Calculated properties

At the r²SCAN+rVV10//rev-vdW-DF2 level, the reaction MoO2Cl2(g) + 8 SiHCl3(g) → MoSi2(s) + 3 SiCl4(g) + 2 SiCl3OH(g) + SiCl2(g) + 6 HCl(g) (remark: this method missed its lab check, putting depositions too far uphill) shows a reaction energy (electronic) of 1.91 eV, a reaction Gibbs energy at 200 °C with all gaseous species at partial pressures of 1 bar of 0.35 eV, a reaction Gibbs energy at 300 °C with all gaseous species at partial pressures of 1 bar of 0.01 eV and a reaction Gibbs energy at 400 °C with all gaseous species at partial pressures of 1 bar of -0.32 eV.

At the r²SCAN+rVV10//rev-vdW-DF2 level, the reaction Ti(CH3)Cl3(g) + [AlCl3]2(g) + 7/2 H2(g) → TiAl(s) + Al(CH3)Cl2(g) + 7 HCl(g) (remark: this method missed its lab check, putting depositions too far uphill) shows a reaction energy (electronic) of 8.38 eV, a reaction Gibbs energy at 200 °C with all gaseous species at partial pressures of 1 bar of 6.56 eV, a reaction Gibbs energy at 300 °C with all gaseous species at partial pressures of 1 bar of 6.19 eV and a reaction Gibbs energy at 400 °C with all gaseous species at partial pressures of 1 bar of 5.82 eV.

At the RPBE//rev-vdW-DF2 level, the reaction Ru(EtCp)2(g) + 14 (CH3)2NNH2(g) → Ru(s) + 14 CH3NCH2(g) + 14 HCN(g) + 23 H2(g) (remark: this method missed its lab check, putting depositions too far uphill) shows a reaction energy (electronic) of 20.51 eV, a reaction Gibbs energy at 200 °C with all gaseous species at partial pressures of 1 bar of -11.40 eV, a reaction Gibbs energy at 300 °C with all gaseous species at partial pressures of 1 bar of -16.64 eV and a reaction Gibbs energy at 400 °C with all gaseous species at partial pressures of 1 bar of -21.96 eV.

At the RPBE//rev-vdW-DF2 level, the reaction Rh(C2H4)2Cp(g) + 3/2 SiH2Cl2(g) → RhSi(s) + CpH(g) + 1/2 SiCl2(g) + 2 C2H4(g) + 2 HCl(g) (remark: this method missed its lab check, putting depositions too far uphill) shows a reaction energy (electronic) of 0.50 eV, a reaction Gibbs energy at 200 °C with all gaseous species at partial pressures of 1 bar of -1.67 eV, a reaction Gibbs energy at 300 °C with all gaseous species at partial pressures of 1 bar of -2.10 eV and a reaction Gibbs energy at 400 °C with all gaseous species at partial pressures of 1 bar of -2.52 eV.

At the rev-vdW-DF2 level, the reaction 5 MoO2Br2(g) + 8 SiCl4(g) + 21 H2(g) → Mo5Si3(s) + 5 SiBr2Cl2(g) + 22 HCl(g) + 10 H2O(g) (remark: this method missed its lab check, putting depositions too far uphill) shows a reaction energy (electronic) of 9.43 eV, a reaction Gibbs energy at 200 °C with all gaseous species at partial pressures of 1 bar of 7.75 eV, a reaction Gibbs energy at 300 °C with all gaseous species at partial pressures of 1 bar of 7.00 eV and a reaction Gibbs energy at 400 °C with all gaseous species at partial pressures of 1 bar of 6.30 eV.

According to RPBE//rev-vdW-DF2, the reaction IrCl(CO)3(g) + SiHCl3(g) + 3/2 H2(g) → IrSi(s) + 3 CO(g) + 4 HCl(g) (remark: this method missed its lab check, putting depositions too far uphill) has a reaction energy (electronic) of 2.85 eV, a reaction Gibbs energy at 200 °C with all gaseous species at partial pressures of 1 bar of 0.39 eV, a reaction Gibbs energy at 300 °C with all gaseous species at partial pressures of 1 bar of -0.09 eV and a reaction Gibbs energy at 400 °C with all gaseous species at partial pressures of 1 bar of -0.56 eV.

At the optB88-vdW//rev-vdW-DF2 level, the reaction 7/4 CoSi2(s) + SiH3N(CH3)2(g) → 1/4 Si3N4(s) + 7/4 CoSi(s) + 2 SiC(s) + 9/2 H2(g) (remark: not checked against measurements) shows a reaction energy (electronic) of -1.97 eV, a reaction Gibbs energy at 200 °C with all gaseous species at partial pressures of 1 bar of -4.19 eV, a reaction Gibbs energy at 300 °C with all gaseous species at partial pressures of 1 bar of -4.51 eV and a reaction Gibbs energy at 400 °C with all gaseous species at partial pressures of 1 bar of -4.83 eV.

According to optB88-vdW//rev-vdW-DF2, the reaction MoO2(acac)2(g) + CH3CH(CH3)OH(g) → Mo(s) + CH3C(CH3)O(g) + 4 CH3CHO(g) + 2 CO(g) (acac: acetylacetonate) (remark: this method missed its lab check, putting depositions too far uphill) has a reaction energy (electronic) of 6.28 eV, a reaction Gibbs energy at 200 °C with all gaseous species at partial pressures of 1 bar of 1.66 eV, a reaction Gibbs energy at 300 °C with all gaseous species at partial pressures of 1 bar of 0.81 eV and a reaction Gibbs energy at 400 °C with all gaseous species at partial pressures of 1 bar of -0.04 eV.

At the RPBE//rev-vdW-DF2 level, the reaction Co(tmeda)Cl2(g) + 3 SiH2Cl2(g) → CoSi2(s) + tmeda(g) + SiCl2(g) + 6 HCl(g) (tmeda: tetramethylethylenediamine) (remark: this method missed its lab check, putting depositions too far uphill) shows a reaction energy (electronic) of 3.43 eV, a reaction Gibbs energy at 200 °C with all gaseous species at partial pressures of 1 bar of 0.77 eV, a reaction Gibbs energy at 300 °C with all gaseous species at partial pressures of 1 bar of 0.27 eV and a reaction Gibbs energy at 400 °C with all gaseous species at partial pressures of 1 bar of -0.24 eV.

At the optB88-vdW//rev-vdW-DF2 level, the reaction Ti(CH3)Cl3(g) + 5/2 [AlI3]2(g) + 13/2 H2(g) → Al3Ti(s) + AlCl3(g) + Al(CH3)I2(g) + 13 HI(g) (remark: this method missed its lab check, putting depositions too far uphill) shows a reaction energy (electronic) of 14.12 eV, a reaction Gibbs energy at 200 °C with all gaseous species at partial pressures of 1 bar of 10.08 eV, a reaction Gibbs energy at 300 °C with all gaseous species at partial pressures of 1 bar of 9.33 eV and a reaction Gibbs energy at 400 °C with all gaseous species at partial pressures of 1 bar of 8.60 eV.

According to optB88-vdW//rev-vdW-DF2, the reaction Pt(MeCp)(CH3)3(g) + 1/3 Si3H8(g) → PtSi(s) + cyclo[C(CH2)CHCHCHCH](g) + 3/2 C2H4(g) + 10/3 H2(g) (remark: this method missed its lab check, putting depositions too far uphill) has a reaction energy (electronic) of 0.08 eV, a reaction Gibbs energy at 200 °C with all gaseous species at partial pressures of 1 bar of -3.05 eV, a reaction Gibbs energy at 300 °C with all gaseous species at partial pressures of 1 bar of -3.58 eV and a reaction Gibbs energy at 400 °C with all gaseous species at partial pressures of 1 bar of -4.12 eV.

According to rev-vdW-DF2, the reaction Ir(C2H4)2Cp(g) + 49/2 O3(g) → Ir(s) + 9 CO2(g) + 49/2 O2(g) + 13/2 H2O(g) (remark: this method missed its lab check, putting depositions too far uphill) has a reaction energy (electronic) of -84.52 eV, a reaction Gibbs energy at 200 °C with all gaseous species at partial pressures of 1 bar of -94.01 eV, a reaction Gibbs energy at 300 °C with all gaseous species at partial pressures of 1 bar of -96.09 eV and a reaction Gibbs energy at 400 °C with all gaseous species at partial pressures of 1 bar of -98.11 eV.

At the optB88-vdW//rev-vdW-DF2 level, the reaction 52 TiAl(s) + Al(CH3CH(CH2)CH3)3(g) → 53/2 TiAl2(s) + 27/2 TiH2(s) + 12 TiC(s) (remark: this method missed its lab check, putting depositions too far uphill) shows a reaction energy (electronic) of -31.47 eV, a reaction Gibbs energy at 200 °C with all gaseous species at partial pressures of 1 bar of -30.13 eV, a reaction Gibbs energy at 300 °C with all gaseous species at partial pressures of 1 bar of -29.40 eV and a reaction Gibbs energy at 400 °C with all gaseous species at partial pressures of 1 bar of -28.70 eV.

According to rev-vdW-DF2, the reaction 5/3 Al(C2H5)3(g) + 1/2 [CoCl2]2(g) → CoAl(s) + 2/3 AlCl3(g) + 5 C2H4(g) + 5/2 H2(g) (remark: this method missed its lab check, putting depositions too far uphill) has a reaction energy (electronic) of 0.49 eV, a reaction Gibbs energy at 200 °C with all gaseous species at partial pressures of 1 bar of -3.66 eV, a reaction Gibbs energy at 300 °C with all gaseous species at partial pressures of 1 bar of -4.37 eV and a reaction Gibbs energy at 400 °C with all gaseous species at partial pressures of 1 bar of -5.09 eV.

According to rev-vdW-DF2, the reaction NiCp(NO)(g) + 2/3 Si3H8(g) → NiSi2(s) + 2 C2H2(g) + CO(g) + 5/3 H2(g) + NH3(g) (remark: this method missed its lab check, putting depositions too far uphill) has a reaction energy (electronic) of 1.03 eV, a reaction Gibbs energy at 200 °C with all gaseous species at partial pressures of 1 bar of -1.71 eV, a reaction Gibbs energy at 300 °C with all gaseous species at partial pressures of 1 bar of -2.25 eV and a reaction Gibbs energy at 400 °C with all gaseous species at partial pressures of 1 bar of -2.80 eV.

At the RPBE//rev-vdW-DF2 level, the reaction 3/4 [Al(N(CH3)2)3]2(g) + IrCl(CO)3(g) → IrAl(s) + 1/2 Al(N(CH3)2)Cl2(g) + 4 CH3NCH2(g) + 3 CO(g) + 2 H2(g) (remark: this method missed its lab check, putting depositions too far uphill) shows a reaction energy (electronic) of 4.44 eV, a reaction Gibbs energy at 200 °C with all gaseous species at partial pressures of 1 bar of -2.05 eV, a reaction Gibbs energy at 300 °C with all gaseous species at partial pressures of 1 bar of -3.21 eV and a reaction Gibbs energy at 400 °C with all gaseous species at partial pressures of 1 bar of -4.37 eV.